Calculated properties

Formula	Space group	System	Theory	Result	experiment
La3PbO	Pm-3m	-	r2SCAN meta-GGA	ρ_calc 8.10 g/cm³; energy above the lowest-energy combination of other phases 13 meV atom⁻¹; cohesive energy of the solid 5.11 eV per atom; D(E_F) 0.92 per eV per atom	-
SnMoTi2	P4/mmm, no. 123	-	r2SCAN meta-GGA	ρ_calc 7.47 g/cm³; energy above the lowest-energy combination of other phases 36 meV atom⁻¹; cohesive energy of the solid 4.90 eV per atom; D(E_F) 0.56 per eV per atom	-
Pt2Ir2Th3Ba	Pmmn, no. 59	-	r²SCAN+rVV10	ρ_calc 13.48 g/cm³; energy above the lowest-energy combination of other phases 19 meV atom⁻¹; cohesive energy of the solid 7.16 eV per atom; D(E_F) 0.70 per eV per atom	-
Fe2NiAs2Te4	P2_1/c, no. 14	without spin polarization	r²SCAN+rVV10	ρ_calc 7.96 g/cm³; cohesive energy of the solid 3.56 eV per atom	-
Pt10Li5Cs2	Amm2, no. 38	-	DFT (PBE)	ρ_calc 11.13 g/cm³; energy above the lowest-energy combination of other phases -6 meV atom⁻¹; cohesive energy of the solid 4.30 eV per atom; D(E_F) 0.27 per eV per atom	-
Ca2O2Cl2	C2/m, no. 12	-	r²SCAN+rVV10	ρ_calc 2.59 g/cm³; energy above the lowest-energy combination of other phases 64 meV atom⁻¹; cohesive energy of the solid 4.60 eV per atom	-
Ga2CaO4	Fd-3m, no. 227	-	r2SCAN meta-GGA	ρ_calc 4.93 g/cm³; cohesive energy of the solid 5.10 eV per atom	-
MgB2H2F6	R-3, no. 148	-	r2SCAN meta-GGA	ρ_calc 2.03 g/cm³; energy above the lowest-energy combination of other phases 29 meV atom⁻¹; cohesive energy of the solid 4.71 eV per atom	-
Mg3HgTe4	P-43m	-	r²SCAN+rVV10	ρ_calc 4.95 g/cm³; energy above the lowest-energy combination of other phases 84 meV atom⁻¹; cohesive energy of the solid 2.75 eV per atom	-
TmGaO3	P63cm	-	r2SCAN meta-GGA	ρ_calc 8.05 g/cm³; energy above the lowest-energy combination of other phases 14 meV atom⁻¹	-
scheelite YLiF4	-	-	r2SCAN meta-GGA	ρ_calc 4.00 g/cm³; energy above the lowest-energy combination of other phases -10 meV atom⁻¹; cohesive energy of the solid 5.59 eV per atom	density 3.99 g/cm³ (scheelite, 300 K)
PdCsSi	P4/nmm, no. 129	-	r²SCAN+rVV10	ρ_calc 5.33 g/cm³; energy above the lowest-energy combination of other phases 72 meV atom⁻¹; cohesive energy of the solid 3.69 eV per atom; D(E_F) 0.36 per eV per atom	-